DFT results

| Compound | System | Method | Remark | Solution energy (taking up bixbyite Lu2O3 and giving off monoclinic ZrO2) [eV per Lu] | Magnitude of the change on doping in the vacuum-level step [eV] |
|---|---|---|---|---|---|
| free-standing ZrO2 slab (parent phase: polar orthorhombic Pca21, orientation: (100), cation layers: 6) | polar axis c, 1×2 cell, bare, doped with 2 Lu for Zr and 1 O vacancy per 51 Å² cell, dopants in the middle layers | r2SCAN on r2SCAN+rVV10 geometries | not checked against measurements; the doped film is only metastable; includes a rearrangement of a face | 0.573 | 0.29 |